{"formula": "Mo3Si", "sg": "Pm-3n", "case": "Ta migration by the vacancy mechanism, on Mo's site, paired with a vacancy of Mo", "xc": "optB86b-vdW on r²SCAN geometries", "remark": "not checked against measurements", "impurity–vacancy binding energy (positive if attractive) [eV]": 0.14}
{"formula": "Ni2Al3", "sg": "P-3m1, trigonal", "case": "Os diffusion via vacancies, substituting for Al, as a complex with a vacant Al site", "xc": "RPBE on r²SCAN geometries", "remark": "not checked against measurements; the host rearranges differently round the pair and the lone vacancy; in the lowest pair an atom of Ni has filled the Al vacancy and left its own site empty", "impurity–vacancy binding energy (positive if attractive) [eV]": 0.23}
{"formula": "Ru2Al3", "sg": "I4/mmm, tetragonal", "case": "Sn diffusion via vacancies, substituting for Al, as a complex with a vacant Al site", "xc": "RPBE on r²SCAN geometries", "remark": "not checked against measurements", "impurity–vacancy binding energy (positive if attractive) [eV]": 0.44}